{"formula": "Ba2PdAuSb2", "sg": "P-6m2", "xc": "r2SCAN+rVV10", "reflectivity for light of wavelength 450 nm [%]": 34, "reflectivity for light of wavelength 550 nm [%]": 39, "reflectivity for light of wavelength 633 nm [%]": 45, "reflectivity for light of wavelength 650 nm [%]": 43}
{"formula": "Na2SrZn2S4", "sg": "C2/m", "xc": "DFT-r2SCAN", "electron effective mass [m₀]": 0.30}